Simulation summary

HfAg2Rb2O4 (C222) by evGW0@PBEsol -> calculated smallest direct gap 3.154 eV
SiSe2 (P-3m1), +1.5% biaxial strain in the (0001) plane by HSE06+D3 -> calculated smallest direct gap 1.885 eV, hole mass (harmonic mean over directions) 0.368 m_e, energy relative to the unstrained cell 5.972 meV/atom, mean in-plane stress, positive in tension 2.880 GPa
U2Rh2Ga (P4/mbm) by r2SCAN meta-GGA -> density of states within about 0.2 eV of the Fermi level 1.111 states/eV per atom, spin polarisation near the Fermi level 48.17 %, largest spin moment on one atom 1.961 μB
NiMn2Cr (Fm-3m) by DFT (PBEsol) (remark: doubtful: the cell is unstable against strain in DFT) -> shear modulus (Hill average) 53.02 GPa, Young's modulus (Hill average) 144.7 GPa, elastic constant C11 195.9 GPa, elastic constant C12 168.3 GPa, elastic constant C44 118.6 GPa, Poisson's ratio (Hill average) 0.364
ZnSnPbSe3 (I4mm), at 4 GPa by PET-MAD-S 1.6 (machine-learned potential) -> volume 24 Å³/atom
BaMg2Cd3 (P4/mmm), on the lattice of BaMg2Au3 by MVS -> density of states within about 0.2 eV of the Fermi level 0.401 states/eV per atom
Hf3Zr3PdSb2 (P-62m), +1.5% biaxial strain in the (0001) plane by OFR2 -> volume 21 Å³/atom
VNbLi2S4 (P-6m2) by DFT-LDA (remark: doubtful: the result may have an error that comes from the set-up or the analysis) -> mean electron effective mass 0.84 m_e